DFT results

TM gives Ba substituting for Cs in Cs2AgF5 (P4/mmm) (25% Ba) (remark: doubtful: the moment doesn't fit the electron count, so bands are partly filled on this k-mesh) a total magnetic moment per cell of 2.5 μ_B and a maximum local spin moment of 0.616 μ_B.